Simulation summary

Crystal; Symmetry; System; Theory; Remark; Solute-vacancy binding energy (positive if they attract) [eV]
RuAl intermetallic; No. 221; zirconium diffusing by the vacancy mechanism, on the Al sublattice, in a pair with one Al vacancy; r²SCAN; "not checked against measurements; a structure wasn't relaxed in its final electronic state; the vacancy wasn't relaxed in its final electronic state; in the lowest pair an atom of Ru has filled the Al vacancy and left its own site empty"; 0.11
tantalum carbide (Ta₂C); No. 164; lithium diffusing by the vacancy mechanism, on the Ta sublattice, in a pair with one Ta vacancy; RPBE on r²SCAN geometries; not checked against measurements; 1.04
ScAl intermetallic; No. 221; ruthenium diffusing by the vacancy mechanism, on the Al sublattice, in a pair with one Al vacancy; optB86b-vdW on r²SCAN geometries; not checked against measurements; 0.12
PtAl₂ intermetallic; No. 225; cadmium diffusing by the vacancy mechanism, on the Al sublattice, in a pair with one Al vacancy; r²SCAN; not checked against measurements; 0.17
RhAl intermetallic; No. 221; tungsten diffusing by the vacancy mechanism, on the Al sublattice, in a pair with one Al vacancy; r²SCAN; not checked against measurements; 0.33
niobium carbide (NbC); No. 225; iridium diffusing by the vacancy mechanism, on the Nb sublattice, in a pair with one Nb vacancy; optB86b-vdW on r²SCAN geometries; not checked against measurements; 0.27
tantalum nitride (Ta₂N); No. 162; scandium diffusing by the vacancy mechanism, on the Ta sublattice, in a pair with one Ta vacancy; RPBE on r²SCAN geometries; not checked against measurements; -0.01
niobium silicide (NbSi₂); No. 180; osmium diffusing by the vacancy mechanism, on the Nb sublattice, in a pair with one Nb vacancy; RPBE on r²SCAN geometries; not checked against measurements; 0.41
Ni₂Al₃ intermetallic; No. 164; molybdenum diffusing by the vacancy mechanism, on the Ni sublattice, in a pair with one Ni vacancy; RPBE on r²SCAN geometries; not checked against measurements; 0.80
vanadium aluminum carbide (V₂AlC); No. 194; scandium diffusing by the vacancy mechanism, on the Al sublattice, in a pair with one Al vacancy; RPBE on r²SCAN geometries; not checked against measurements; 0.00
OsAl intermetallic; No. 221; cobalt diffusing by the vacancy mechanism, on the Al sublattice, in a pair with one Al vacancy; optB86b-vdW on r²SCAN geometries; "not checked against measurements; in the lowest pair an atom of Os has filled the Al vacancy and left its own site empty"; 0.33
TaSi2; P6222; Nb migration by the vacancy mechanism, on Ta's site, paired with a vacancy of Ta; r²SCAN; not checked against measurements; 0.00
titanium aluminum nitride (Ti₂AlN); No. 194; zinc diffusing by the vacancy mechanism, on the Al sublattice, in a pair with one Al vacancy; r²SCAN; not checked against measurements; -0.01
cobalt silicide (CoSi₂); No. 225; hafnium diffusing by the vacancy mechanism, Hf substituting for Co together with an Co vacancy as the initial state, whose lowest-energy solute-vacancy complex places Hf on an Si site; RPBE on r²SCAN geometries; "not checked against measurements; a structure wasn't relaxed in its final electronic state; the host rearranges differently round the pair and the lone vacancy"; 1.23
Ru₂Al₃ intermetallic; No. 139; silver diffusing by the vacancy mechanism, on the Ru sublattice, in a pair with one Ru vacancy; PBEsol on r²SCAN geometries; not checked against measurements; 0.25
MoP; P-6m2; Ge migration by the vacancy mechanism, on P's site, paired with a vacancy of P; PBEsol on r²SCAN geometries; not checked against measurements; 0.01
hafnium nitride (HfN); No. 225; beryllium diffusing by the vacancy mechanism, on the Hf sublattice, in a pair with one Hf vacancy; PBEsol on r²SCAN geometries; not checked against measurements; 0.27
RuTi intermetallic; No. 221; gallium diffusing by the vacancy mechanism, on the Ru sublattice, in a pair with one Ru vacancy; optB86b-vdW on r²SCAN geometries; not checked against measurements; 0.04
tantalum nitride (TaN); No. 189; lithium diffusing by the vacancy mechanism, on the Ta sublattice, in a pair with one Ta vacancy; r²SCAN; "not checked against measurements; may not be converged with the cell's size; a structure wasn't relaxed in its final electronic state"; -0.57
tantalum boride (TaB₂); No. 191; titanium diffusing by the vacancy mechanism, on the Ta sublattice, in a pair with one Ta vacancy; optB86b-vdW on r²SCAN geometries; not checked against measurements; -0.02
vanadium nitride (VN); No. 187; potassium diffusing by the vacancy mechanism, on the V sublattice, in a pair with one V vacancy; optB86b-vdW on r²SCAN geometries; "not checked against measurements; a structure wasn't relaxed in its final electronic state"; 1.10
niobium nitride (NbN); No. 187; iridium diffusing by the vacancy mechanism, on the N sublattice, in a pair with one N vacancy; optB86b-vdW on r²SCAN geometries; not checked against measurements; 1.05
NiAl; Pm-3m; Bi migration by the vacancy mechanism, starting from Bi on Ni's site and a vacancy of Ni, whose lowest pair has Bi moved to Al's site; optB86b-vdW on r²SCAN geometries; "not checked against measurements; may not be converged with the cell's size; the host rearranges differently round the pair and the lone vacancy"; 0.69
iridium oxide (IrO₂); No. 136; silicon diffusing by the vacancy mechanism, on the Ir sublattice, in a pair with one Ir vacancy; r²SCAN; not checked against measurements; 0.02
rhodium silicide (RhSi); No. 62; titanium diffusing by the vacancy mechanism, Rh sublattice, paired with V_Rh, lattice parameters b < a < c; PBEsol on r²SCAN geometries; not checked against measurements; 0.31
tungsten carbide (WC); No. 187; cadmium diffusing by the vacancy mechanism, on the C sublattice, in a pair with one C vacancy; r²SCAN; "not checked against measurements; the host rearranges differently round the pair and the lone vacancy"; 0.67
tantalum aluminum carbide (Ta₂AlC); No. 194; molybdenum diffusing by the vacancy mechanism, on the Al sublattice, in a pair with one Al vacancy; RPBE on r²SCAN geometries; not checked against measurements; -0.05
Ti₃SiC₂; No. 194; molybdenum diffusing by the vacancy mechanism, on the Si sublattice, in a pair with one Si vacancy; PBEsol on r²SCAN geometries; not checked against measurements; 0.03
ruthenium silicide (RuSi); No. 221; platinum diffusing by the vacancy mechanism, on the Si sublattice, in a pair with one Si vacancy; PBEsol on r²SCAN geometries; not checked against measurements; -0.02
Ni2Si; Pnma; Ta migration by the vacancy mechanism, on Ni's site, paired with a vacancy of Ni, axes b < a < c; PBEsol on r²SCAN geometries; not checked against measurements; 0.31
vanadium nitride (V₂N); No. 162; cadmium diffusing by the vacancy mechanism, on the V sublattice, in a pair with one V vacancy; r²SCAN; not checked against measurements; 0.63
molybdenum silicide (MoSi₂); No. 139; cadmium diffusing by the vacancy mechanism, on the Si sublattice, in a pair with one Si vacancy; PBEsol on r²SCAN geometries; "not checked against measurements; may not be converged with the cell's size"; -0.06